gas-phase reaction Ta(NMe2)4 → Ta(NMe2)3 + NMe2 by PBE0-D3(BJ) -> r(Ta-N), leaving ligand, reactant geometry 1.990 angstrom, total WMBO to the leaving ligand 0.96, inverse compliance constant of the breaking bond 335 N/m, Bader charge of the leaving ligand in the reactant -0.57 e, electronic bond dissociation energy without fragment relaxation 415 kJ/mol
gas-phase reaction Ta(NEt)(NEtMe)3 → Ta(NEt)(NEtMe)2 + NEtMe by PBE0-D3(BJ) -> r(Ta-N), leaving ligand, reactant geometry 1.997 angstrom, total WMBO to the leaving ligand 0.92, inverse compliance constant of the breaking bond 332 N/m, Bader charge of the leaving ligand in the reactant -0.55 e, electronic bond dissociation energy without fragment relaxation 409 kJ/mol
gas-phase reaction TaCl5(NHMe2) → TaCl5 + HNMe2 by PBE0-D3(BJ) -> r(Ta-N), leaving ligand, reactant geometry 2.373 angstrom, total WMBO to the leaving ligand 0.36, inverse compliance constant of the breaking bond 98 N/m, Bader charge of the leaving ligand in the reactant 0.12 e, electronic bond dissociation energy without fragment relaxation 179 kJ/mol